Simulation summary

Crystal & Space group & Case & Functional & Remark & Result \\
\hline
amorphous InGaZnO4 (cooled at 270 K/ps) & - & O atom (bonded to 2 In and 1 Ga at 1.80 to 2.19 Å), defect-free, quenched sample 5 & HSE06 on r2SCAN geometries & such values missed their lab check; a learned potential made the glass & ¹⁷O NMR quadrupolar coupling parameter C_Q 4.30 MHz \\
single bismuth adatom on suspended monolayer InSe without defects & - & at the transition state for crossing the sheet & r2SCAN+rVV10 & - & perpendicular distance from the mid-plane of the sheet 0.64 angstrom; Bi Bader charge 0.07 e; Hirshfeld moment on Bi 0.47 Bohr magnetons; total spin moment of the cell 1 Bohr magnetons; minimum Bi–Se separation 2.69 angstrom; minimum Bi–In separation 2.96 angstrom \\
P at the Cu/β-Si$_3$N$_4$ coincidence phase boundary, (111) plane of Cu against (0001) plane of β-Si$_3$N$_4$ & - & solute coverage 1 atom per 0.50 nm², 9:1 coincidence cell, 0° rotation, Si$_3$N$_4$ strained -0.3% and -0.3% & PBEsol & the same calculation in r2SCAN missed its lab check; an idealized interface, with no sites tried inside the Si3N4; the conductor would break within itself first; the fracture surfaces are metastable; includes a transfer of charge that parted faces wouldn't have & Δ(2γ_int) per solute atom in the Rice-Wang model, solute on the Si$_3$N$_4$ fracture surface (negative = embrittling) 0.13 eV \\
unsupported 2-cation-layer (001) slab cleaved from ferroelectric o-ZrO$_2$ (Pca21) & - & polar axis: c, cell area: 27 Å², adsorbed H$_2$O: 2 per face, H⁺ moved from positive to negative face: 1 & HSE06 on r2SCAN+rVV10 geometries & not checked against measurements; sensitive to the arrangement of H; the k-mesh can miss a band edge & depth of the bulk conduction band minimum below the vacuum level of the positive polar face 1.47 eV; electron affinity from the bulk CBM at the negative polar surface 1.08 eV \\
the gas-phase dissociative ionization e⁻ + Pt(CO)2(CNMe) → Pt(CO)(CNMe)⁺ + CO + 2 e⁻ & - & CNMe: methyl isocyanide & PBE0-D3(BJ)//ωB97X-D3(BJ) & not checked against measurements & thermochemical threshold E$_{th}$(0 K) 8.91 eV \\
amorphous mixed oxide of indium, gallium and zinc in the atomic proportions 5:1:3 & - & metal with the most spin at an O vacancy (charge +1) & HSE06 on r2SCAN geometries & not checked against measurements; a learned potential made the glass; the isotropic part lacks core polarization; such forms are almost never the stable ones; most sites may ionize in a larger cell & isotropic ⁶⁷Zn hyperfine coupling (mean over 4 sites where that is Zn) 315 MHz; isotropic ⁶⁷Zn hyperfine coupling (lowest of 4 sites where that is Zn) 249 MHz; isotropic ⁶⁷Zn hyperfine coupling (highest of 4 sites where that is Zn) 393 MHz; scatter (1σ) of the isotropic ⁶⁷Zn hyperfine coupling (over 4 sites where that is Zn) 75 MHz \\
Ga in place of one Si atom 4.5 Å below the Si-terminated hexagonal MoSi2(10-11) surface & - & - & rev-vdW-DF2 & this method missed its lab check on pure metals & E$_{subst}$ for Ga replacing Si, with μ(Ga) = E(GaH$_3$, gas) − (3/2)E(H$_2$, gas) and μ(Si) = E(solid Si) per atom -1.00 eV \\
amorphous mixed oxide of indium, gallium and zinc in the atomic proportions 3:2:1 & - & O atom (bonded to 3 In; 1.79 Å from the defect) at interstitial H (charge +1; as a hydroxyl; nearest metals In at 2.5 Å, In at 2.7 Å, In at 2.7 Å, In at 2.9 Å and Ga at 2.9 Å) & r²SCAN & such values missed their lab check; a learned potential made the glass & ¹⁷O NMR quadrupolar coupling parameter C_Q 4.79 MHz; EFG tensor asymmetry 0.89 \\
surface reaction AlH$_3$I* + TaI$_4$* ⟶ TaHI$_4$* + AlH$_2$I* on the Al-terminated Al$_3$Ta(110) slab & - & - & rev-vdW-DF2 & this method missed its lab check & reaction barrier referenced to the separately adsorbed reactants 0.89 eV \\
OH-terminated amorphous SiO$_2$ (4.1 OH nm⁻²) & - & reaction O-H* + MoCl5 → O-MoCl4* + HCl at a full inhibitor layer of CF3COOH (bound by CF3COOH + OH* → C2O2F3* + H2O; 3.4 per nm²), supercell area 1.45 nm², p$_{gas}$ = 10 Pa & transition-state theory on r2SCAN+rVV10 & not checked against measurements; a higher saddle may lie on the way; one patch of a glass that a learned potential made; the slab has a lower form; with estimated vibrations & log10 of the site-normalised net rate (s⁻¹) at 250 °C, parallel reactions not considered -17.6; log10 of the site-normalised net rate (s⁻¹) at 400 °C, parallel reactions not considered -13.8; log10 of the site-normalised net rate (s⁻¹) at 550 °C, parallel reactions not considered -11.3 \\
W & Im-3m & [110] compression with full transverse and shear relaxation & r²SCAN & not checked against measurements & compressive σ$_{ideal}$ (Cauchy stress, first peak) 39.5 GPa; engineering compression strain ε$_{peak}$ corresponding to the peak stress 11.2 %; ideal strength to Young's modulus ratio 0.095 \\
gas-phase dissociative ionization e⁻ + La(OMe)2 → La(OMe) + OCH3⁺ (rearranged) + 2 e⁻ & - & - & r2SCAN-D4//ωB97X-D3(BJ) & not checked against measurements & thermochemical threshold E$_{th}$(0 K) 11.94 eV \\
Ir(111) with one fcc-bound O atom per four top-layer Ir atoms (2×2 periodicity) & - & Br atom (bonded to 2 Ir of the surface; accepting an H bond from O) of reacted HBr (split into Br (on Ir) and H (on O)), at a coverage of 0.98/nm² & RPBE ΔSCF on r2SCAN+rVV10 geometries & other products may be lower & binding energy of the Br 3d5/2 photoemission line (zero at the Fermi level, calibrated using one measured line) 68.83 eV \\
polar o-Hf$_{0.5}$Zr$_{0.5}$O$_2$ with 6.25% of the cations replaced by Si & - & no applied stress, one quasirandom Hf$_{15}$Zr$_{15}$Si$_2$O$_{64}$ supercell, single-domain homogeneous reversal by way of the T phase (P4_2/nmc) & r2SCAN+rVV10 & the tetragonal structure is distorted & V/N$_{cation}$ at the transition state 33.60 Å³; calculated energy band gap (at the transition state) 4.61 eV \\
isolated neutral Ge–Mo atom pair & - & zero of energy at infinitely separated atoms, lowest electronic state obtained & scalar-relativistic MP2 & not checked against measurements & interatomic potential at 1.6 Å 8.805 eV; interatomic potential at 1.8 Å 2.105 eV; interatomic potential at 2 Å -0.610 eV; interatomic potential at 2.2 Å -1.040 eV \\
polar Pca2₁ phase of ZrO$_2$ with 6.25 cat.% Ga and F on 3.12% of anion sites & - & σ = 0, single SQS configuration, Zr$_{30}$Ga$_2$O$_{62}$F$_2$ & r2SCAN+rVV10 & not checked against measurements & ε$_∞$ (mean) 4.93 \\
gas-phase dissociative electron attachment e⁻ + Sn(OtBu) → Sn⁻ + OtBu & - & - & CCSD(T)//ωB97X-D3(BJ) & not checked against measurements & thermochemical threshold E$_{th}$(0 K) 2.07 eV \\
Li/Si co-substituted wurtzite AlN with cation-site fractions of 2.08% Li and 4.17% Si & - & σ = 0, single SQS configuration, Al$_{45}$Si$_2$LiN$_{48}$ & r²SCAN & - & v$_L$ along c at constant D 11.10 km/s \\
dissociative attachment process e + PH(CF$_3$) → H⁻ + P(CF$_3$) in the gas phase & - & - & PBE0-D3(BJ)//ωB97X-D3(BJ) & not checked against measurements & thermochemical threshold E$_{th}$(0 K) 2.62 eV \\
R-stacked bilayer WSe$_2$ sliding from the AbA BcB to the AbA CaC configuration & - & ε$_{xx}$ = ε$_{yy}$ = -4%, atomic planes listed from the bottom, A/B/C for anions and a/b/c for cations & r2SCAN+rVV10 & not checked against measurements & peak shear stress between the layers 374 MPa; monolayer (1L) 2D stiffness C11 179.3 N/m; monolayer (1L) 2D stiffness C12 32.9 N/m \\
H segregant at the Σ3 (111)[1-10] STGB in bcc Mo & - & one segregated atom for every 0.69 nm² of boundary & PBEsol & only its sign in r2SCAN was checked against measurements & effect of solute on work of separation, per solute atom, Rice-Wang (positive = cohesion-enhancing, negative = embrittling), ground-state solute site on either fracture surface -0.15 eV \\
transition state of the gas-phase ligand exchange Pt(CH3)2(cod) + SiH2Cl2 → Pt(CH3)(cod)Cl + SiH2ClCH3 & - & singlet path; cod: 1,5-cyclooctadiene & ωB97X-D3(BJ) & - & r_Pt–C (breaking bond) 2.34 angstrom; order of the breaking platinum-carbon bond from Mayer analysis 0.32; r_Si–Cl (breaking bond) 2.29 angstrom; order of the breaking silicon-chlorine bond from Mayer analysis 0.75; r_Pt–Cl (forming bond) 3.11 angstrom; Mayer bond index for the forming Pt-Cl bond 0.21 \\
Si(111), with one H on each top Si atom & - & etch step (*Si)SiHF2 + HF(g) → *SiH + SiHF3(g) (HF breaking the last Si-Si back bond), 1.15 nm² cell & ωB97M-V//r2SCAN+rVV10 & r2SCAN+rVV10 missed its lab check on barriers & activation energy from the adsorbed state 1.57 eV; E$_{TS}$ − E$_{separated}$ reactants 1.30 eV; reverse activation barrier relative to the adsorbed products 2.90 eV \\
otherwise H-covered Si(001)-2×1, with one Ge atom in the nearest like top site that isn't bonded to the site & - & reaction SiHCl3(g) → SiHCl2* + Cl* (dissociative adsorption) at the two atoms of one dimer (bare Si and bare Si), 2.36 nm² cell & transition-state theory on rev-vdW-DF2//r2SCAN+rVV10 & r2SCAN+rVV10 missed its lab check on barriers & log10 r (r in s⁻¹ per free site), from the gas phase at 1 Torr and 400 °C 1.9; log10 r (r in s⁻¹ per free site), from the gas phase at 1 Torr and 600 °C 1.8; log10 r (r in s⁻¹ per free site), from the gas phase at 1 Torr and 800 °C 1.8; log10 r (r in s⁻¹ per free site), from the gas phase at 1 Torr and 1000 °C 1.8; base-10 logarithm of the rate constant (s⁻¹) at 400 °C, with the adsorbed state as the initial state 10.4; base-10 logarithm of the rate constant (s⁻¹) at 600 °C, with the adsorbed state as the initial state 10.7 \\